First-principles data

NiSi (space group Pnma), point defect Br_i, Br_Si plus the kicked-out Si atom, p_Br2 = 1 bar, competing compounds not considered / r²SCAN (remark: not checked against measurements; the small cell strains the interstitial, raising its energy) / log10 of the solubility in Br atoms per host atom (100 °C): -79.3 / log10 of the solubility in Br atoms per host atom (400 °C): -46.1 / log10 of the solubility in Br atoms per host atom (800 °C): -30.6
Ta(CH3)3Cl2 adsorbed on Al-terminated Al3Ta(110) precovered with 5.0 C2H5 per nm², 1.4 nm² cell / RPBE//rev-vdW-DF2 (remark: the same calculation in rev-vdW-DF2 missed its lab check on clean surfaces; it binds differently on the clean surface) / change in adsorption energy from the clean surface (positive if weaker): 0.07 eV
*Ti(CH3)2 → *Ti(CH2)(CH3) + *H on the Si/Ti-terminated Ti5Si3(0001) facet / harmonic transition-state theory on r2SCAN+rVV10//rev-vdW-DF2 (remark: the same calculation in rev-vdW-DF2 missed its lab check on barriers; run without spin, with rev-vdW-DF2's change with spin added; the program warned about an electronic state) / log10 of the forward rate constant in s⁻¹ (200 °C): 6.6 / log10 of the forward rate constant in s⁻¹ (300 °C): 7.7 / log10 of the forward rate constant in s⁻¹ (400 °C): 8.5 / log10 of the backward rate constant in s⁻¹ (300 °C, per site at unit coverages): -0.9
bare tetragonal SrTiO3(001), TiO2-ended, ordered monolayer of the thiol C10H5F17S (R-SH → RS* + H*, R = 1H,1H,2H,2H-perfluorodecyl, H* on a surface anion), 3.3 molecules/nm², 1 per cell / r2SCAN+rVV10 on rev-vdW-DF2 geometries (remark: not checked against measurements) / reaction energy per molecule (from the uncoated surface and the gas, negative if favourable): -1.99 eV